Calculations on an ordered monolayer of the alcohol C12H26O (R-OH → RO* + ½ H2, R = dodecyl) on clean gold (111) surface (5.49 molecules/nm², 2 per cell) with optB88-vdW on rev-vdW-DF2 geometries (remark: not checked against measurements; without the herringbone reconstruction) yield a reaction energy per molecule relative to the uncoated surface and gas-phase molecules (negative = favorable) of -0.54 eV.
Calculations on an ordered monolayer of the phosphonic acid C4H11O3P (R-PO(OH)2 → RPO3H* + H*, R = butyl, H* on a surface anion) on rutile GeO₂, clean (110) surface (4.2 molecules/nm², 3 per cell) with r²SCAN+rVV10 on rev-vdW-DF2 geometries (remark: not checked against measurements; sensitive to the slab's thickness; not every molecule is bonded to the surface; protons moved, so the layer isn't quite the equation's product) yield a reaction energy per molecule relative to the uncoated surface and gas-phase molecules (negative = favorable) of -3.01 eV.